DFT results

The reaction O-H* + Ru(EtCp)2 → O-Ru(EtCp)* + EtCpH (Ru(EtCp)2 = bis(ethylcyclopentadienyl)ruthenium) at a full inhibitor layer of octylphosphonic acid (bound by OctPO3H2 + OH* → PC8H18O3* + H2O; 0.7 per nm²) on methylated a-SiO₂ (SiOCH model) with 2.8 Si-CH₃ and 1.4 OH per nm² (A = 1.45 nm² per cell) was studied in ωB97M-V//r²SCAN+rVV10 (remark: not checked against measurements; one patch of a glass that a learned potential made; the slab may have a lower form), where its saddle-point energy relative to the isolated reactants equals 1.79 eV, its ΔE‡ (from the adsorbed state) equals 2.82 eV, its shift of the transition-state energy by the inhibitor, inhibited less uninhibited surface, each at its best site equals 0.34 eV, its reaction energy to the adsorbed products, relative to the separated reactants equals 0.97 eV and its overall energy change of reaction from isolated reactants to isolated products equals 2.32 eV.
Within rev-vdW-DF2//r²SCAN+rVV10, the reaction OH* + HCOOH → O2CH* + H2O on amorphous Al₂O₃ surface bearing 7.2 OH groups per nm² (A = 1.11 nm² per cell) (remark: r2SCAN+rVV10 missed its lab check on barriers; one patch of a glass that a learned potential made; the slab has a lower form) is found to have a saddle-point energy relative to the isolated reactants of -1.00 eV and a largest local barrier along the path, from an on-path minimum of 0.30 eV.